Simulation summary

ordered W$_{0.5}$Mo$_{0.5}$SeTe [P3m1, trigonal], neutral tungsten self-interstitial, under +2.25% of biaxial strain in the (0001) plane, 24-atom cell; rev-vdW-DF2; largest atomic shift in the host crystal: 0.445 Å